First-principles data

surface step CH2NC* + O* → CHNC* + OH* on the (0001) face of ruthenium; non-spin-polarized r2SCAN+rVV10//rev-vdW-DF2 (remark: the same calculation in rev-vdW-DF2 missed its lab check; these minima needn't be the lowest); Ea,fwd (from the adjacent pre-TS minimum): 1.156 eV; Ea,rev from the local minimum directly following the TS: 1.117 eV